At the DD-PBE0 + transition-state theory with r2SCAN prefactors level, oxygen vacancy in low-density amorphous InGaZnO4 (5.53 g/cm³) (number of atoms: 168, sample index: 3) (remark: a learned potential made the glass; not checked against measurements; corrected for the glass's own relaxation) shows a log10 of the effective defect diffusivity in cm²/s at 100 °C, Fermi level at the conduction band minimum, including trapping at charge 0 of -27.3, a log10 of the effective defect diffusivity in cm²/s at 200 °C, Fermi level at the conduction band minimum, including trapping at charge 0 of -21.5, a log10 of the effective defect diffusivity in cm²/s at 300 °C, Fermi level at the conduction band minimum, including trapping at charge 0 of -17.7 and a log10 of the effective defect diffusivity in cm²/s at 400 °C, Fermi level at the conduction band minimum, including trapping at charge 0 of -14.9.